Calculated properties

According to r2SCANh, NaY2NbO6 (R3) has an E_f of -3.3 eV atom⁻¹.
At the r²SCAN level, LaCu2Pd4O8 (I4/mmm) shows an E_f of -1.1 eV atom⁻¹.
At the r²SCAN level, TaV6Ir (Pm-3) shows an E_f of -0.2 eV atom⁻¹.
At the r2SCAN+rVV10 level, SnP2Se6 (R3) shows an E_f of -0.2 eV atom⁻¹.
At the r2SCAN+rVV10 level, Na2AgCu3O6 (C2/m) shows an E_f of -1.0 eV atom⁻¹.
According to r²SCAN, CsYZnTe3 (Cmcm) has an E_f of -1.3 eV atom⁻¹.
According to r2SCAN+rVV10, Rb2FeScO4 (Pc) has an E_f of -2.3 eV atom⁻¹.
According to r2SCAN+rVV10, BiReO4 (Cmcm) has an E_f of -1.6 eV atom⁻¹.
At the r2SCAN+U level, Na3MnNbO5 (P-1) shows an E_f of -2.4 eV atom⁻¹.
At the HSE06 level, cubic perovskite SrNbO3 shows an E_f of -2.9 eV atom⁻¹.
According to r²SCAN, La2O2Se (P-3m1) has an E_f of -3.4 eV atom⁻¹.
According to r2SCANh, MgAl2S4 (Pc) has an E_f of -1.4 eV atom⁻¹.